Simulation summary

HSE06 run on c-Si, Y_i defect, charge 0, spin 3/2, about Td symmetry, nucleus: Si with 4 Si at 2.35 Å, 9.73 Å from the atom with the most spin, mean of 12 alike (remark: the ground state is unsure; probably depends on the cell's size; the isotropic part lacks core polarization) finished: ²⁹Si HFC Axx (principal value of smallest magnitude) = -3.70 MHz, median-magnitude eigenvalue of A(²⁹Si) = -3.81 MHz, largest-magnitude principal value of the ²⁹Si hyperfine tensor = -3.91 MHz
HSE06 run on 4H-SiC (#186), N_C–B_C, 4H polytype, charge +1, spin 1/2, on the hexagonal site of C and the quasi-cubic site of C, about C1 symmetry, nucleus: Si with 3 C at 1.87 to 1.90 Å and 1 B at 2.00 Å, 2.0 Å from the atom with the most spin (remark: the isotropic part lacks core polarization) finished: ²⁹Si HFC Axx (principal value of smallest magnitude) = -2.26 MHz, median-magnitude eigenvalue of A(²⁹Si) = -3.88 MHz, largest-magnitude principal value of the ²⁹Si hyperfine tensor = -67.8 MHz
HSE06 run on beta-Si3N4, Ti_i defect, charge 0, spin 1, about Ci symmetry, nucleus: Si with 4 N at 1.74 to 1.76 Å, 2.71 Å from the atom with the most spin, mean of 2 alike (remark: this charge is never the stable one; the isotropic part lacks core polarization) finished: ²⁹Si HFC Axx (principal value of smallest magnitude) = 10.1 MHz, median-magnitude eigenvalue of A(²⁹Si) = 10.5 MHz, largest-magnitude principal value of the ²⁹Si hyperfine tensor = 13.6 MHz
HSE06 run on α-quartz SiO2 (#154), Y_Si defect, charge +1, spin 1, about C1 symmetry, nucleus: Si with 4 O at 1.60 to 1.66 Å, 1.66 Å from the atom with the most spin (remark: a lower, rearranged state exists; the isotropic part lacks core polarization) finished: ²⁹Si HFC Axx (principal value of smallest magnitude) = 17.5 MHz, median-magnitude eigenvalue of A(²⁹Si) = 18.2 MHz, largest-magnitude principal value of the ²⁹Si hyperfine tensor = 19.8 MHz